amorphous SiO2 with 4.1 OH per nm², reaction O-H* + SiH3(NiPr2) → O-SiH3* + HNiPr2 (SiH3(NiPr2) = (diisopropylamino)silane), 1.45 nm² cell / optB88-vdW//r2SCAN+rVV10 (remark: r2SCAN+rVV10 missed its lab check on barriers; one patch of a glass that a learned potential made; the reference surface relaxed to a lower form; the slab has a lower form) / activation barrier from the adsorbed state 0.29 eV / ETS relative to the separated reactants -1.09 eV
H/Si(110) (1 H on each first-layer Si), reaction Si-H* + Si2H6 → Si-SiH2(SiH3)* + H2, 1.25 nm² cell / rev-vdW-DF2//r2SCAN+rVV10 (remark: r2SCAN+rVV10 missed its lab check on barriers) / activation barrier from the adsorbed state 2.48 eV / ETS relative to the separated reactants 2.23 eV